First-principles data

InGa3As2P2 (Amm2)
functional: PET-MAD-S 1.6 (machine-learned potential)
heat of formation: -0.42 eV/atom

monoclinic ordered Mg0.5Cd0.5Se (#8)
functional: r2SCAN+D3(BJ)-ATM
remark: doubtful: it includes the strain energy of another functional's geometry
heat of formation: -1.10 eV/atom